DFT results

compound, space group, system, method, result
MoAs2, "C2/m, monoclinic", +0.8% equibiaxial strain in (001), r2SCAN, longest distance from As to its first shell of neighbours 2.967 Å; strain normal to the (001) plane -0.498 %
GeAsSe, "Pnna, orthorhombic", uniaxial [010] strain of +1.5%, r2SCAN+D3(BJ), longest distance from As to its first shell of neighbours 2.471 Å; mean transverse strain -0.430 %